{"compound": "ordered LiMg0.5Zn0.5N", "space_group": "R3m, no. 160", "system": "neutral zinc antisite on the nitrogen site (next to 4 Li, 3 Mg and 1 Zn), 24-atom cell", "method": "r²SCAN", "mean outward shift of the defect site's first shell of neighbours [Å]": 0.167, "largest shift of a host atom [Å]": 0.225}
{"compound": "In4P3As", "space_group": "P-4m2", "system": "neutral As vacancy, 32-atom cell", "method": "r²SCAN", "mean outward shift of the defect site's first shell of neighbours [Å]": -0.228, "largest shift of a host atom [Å]": 0.229}
{"compound": "Cr2Ni13", "space_group": "P-1", "system": "neutral Ni vacancy (site 7 of 7), 30-atom cell", "method": "r²SCAN", "mean outward shift of the defect site's first shell of neighbours [Å]": -0.039, "largest shift of a host atom [Å]": 0.081}
{"compound": "Ba3TiFe2O9", "space_group": "P-3m1", "system": "neutral Fe vacancy, 30-atom cell", "method": "r²SCAN", "mean outward shift of the defect site's first shell of neighbours [Å]": 0.225, "largest shift of a host atom [Å]": 0.277}